Simulation summary

Q: What does HSEsol give for Y2Zr2O7 [Fd-3m] (+2.4% uniaxial strain along [001])?
A: The calculated minimum direct band gap is 4.360 eV.

Q: What does hybrid DFT (HSE06) give for SrPbGe2O6 [Fm-3m] (-1.5% uniaxial strain along [111])?
A: The calculated minimum direct band gap is 2.002 eV, the E_strain is 3.164 meV atom⁻¹ and the σ (uniaxial, tension positive) is -5.819 GPa.

Task: estimate the vdW-DF2 result for PbGe2Te3 [P21/m] (remark: doubtful: the gap is so narrow that the bands may be crossed or inverted).
Answer: calculated minimum direct band gap 0.387 eV

Task: estimate the optB86b-vdW result for calcium metavanadate [P-31m, no. 162].
Answer: calculated minimum direct band gap 1.821 eV

Task: estimate the HSEsol result for the scandium indium nitride Sc3In2N5 [Immm, no. 71].
Answer: calculated minimum direct band gap 2.104 eV

Task: estimate the WC result for CsKTeSe [P3m1, no. 156] (+2.4% strain applied along the [11-20] axis).
Answer: calculated minimum direct band gap 0.888 eV

Task: estimate the optB88-vdW result for C4H11NO2S [Pmn2_1, no. 31].
Answer: calculated minimum direct band gap 6.623 eV

Q: What does optB88-vdW give for CsRbK2Pt2Te4 [C2, no. 5] (+0.5% biaxial strain parallel to (010))?
A: The calculated minimum direct band gap is 1.207 eV.

Q: What does SG4 give for CsLiZrF6 [P312] (-1.5% biaxial strain in the (0001) plane)?
A: The calculated minimum direct band gap is 7.108 eV.

Task: estimate the hybrid DFT (HSE06) result for Cs2AuBi intermetallic [Cmcm, no. 63].
Answer: calculated minimum direct band gap 1.530 eV

Task: estimate the DFT (r2SCAN) result for GeAs2O7 [P6_3/m, no. 176].
Answer: calculated minimum direct band gap 3.504 eV

Q: What does r2SCAN+rVV10 give for silver dicyanamide [Pnma, no. 62] (+2.4% biaxial strain parallel to (100))?
A: The calculated minimum direct band gap is 4.013 eV.

Q: What does HSE12 give for chalcopyrite AgAlS2 [I-42d] (at 1 GPa)?
A: The calculated minimum direct band gap is 3.625 eV.
When AgAlS2 (chalcopyrite, I-42d) at ambient pressure is measured, the band gap is 3.13 eV.

Task: estimate the hybrid DFT (HSE06) result for the calcium bismuth oxide CaBi2O6 [P-31m, no. 162] (remark: doubtful: two programs disagree under PBEsol).
Answer: calculated minimum direct band gap 3.021 eV

Task: estimate the hybrid DFT (HSE06) result for Na2UO4 [Pbam] (+1.5% shear strain between [100] and [010]).
Answer: calculated minimum direct band gap 3.889 eV

Task: estimate the hybrid DFT (HSE06) result for HfZrPt2AlBi [I-4, no. 82] (+1% strain applied along the [001] axis).
Answer: calculated minimum direct band gap 1.220 eV